Calculated properties

Q: What does hybrid DFT (HSE06) give for a Sn-on-Te substitution in Bi3SbTe6 [R-3m] (ordered alloy, Wyckoff 6c, site NN: 3 Bi, d_avg = 3.07 Å)?
A: The shortest Sn–Te separation, defect charge +4 is 2.92 Å, the Sn off-site displacement, q = +4 is 1.31 Å, the shortest Sn–Te separation, defect charge 0 is 2.94 Å, the Sn off-site displacement, q = 0 is 0.76 Å, the shortest Sn–Bi separation, defect charge -2 is 3.06 Å and the Sn off-site displacement, q = -2 is 0.48 Å.